Computed values

| compound | space group | theory | ΔEf [eV atom⁻¹] |
|---|---|---|---|
| KTlPdCl₃Br | No. 6 | r2SCAN+SOC | -1.25 |